DFT results

- a Si dangling bond (backed by two Si and one O) near the interface of SiO2 on Si(001) under 1.5% biaxial compression, 0.8 Å into the Si from interface 2, Fermi level at the VBM of Si, against H2 molecules: HISS (remark: one site in one model; not checked against measurements) E_f from the H-passivated site, q = +1 0.50 eV, E_f from the H-passivated site, q = 0 1.10 eV, E_f from the H-passivated site, q = -1 2.68 eV
- near-interfacial Ge DB with three back bonds to Si in a stack of SiO2 on strain-relaxed (001) Si0.75Ge0.25, 0.6 Å into the Si0.75Ge0.25 from interface 2, Fermi level at the VBM of Si0.75Ge0.25, against H2 molecules: r2SCAN meta-GGA (remark: one site in one model; not checked against measurements) E_f from the H-passivated site, q = +1 1.60 eV, E_f from the H-passivated site, q = 0 0.99 eV, E_f from the H-passivated site, q = -1 1.05 eV
- Ge•(Si₂Ge) dangling bond near the relaxed Si0.5Ge0.5(001)/SiO2 boundary, 0.5 Å into the Si0.5Ge0.5 from interface 2, Fermi level at the VBM of Si0.5Ge0.5, against H2 molecules: HISS (remark: one site in one model; not checked against measurements) E_f from the H-passivated site, q = +1 1.48 eV, E_f from the H-passivated site, q = 0 1.10 eV, E_f from the H-passivated site, q = -1 1.54 eV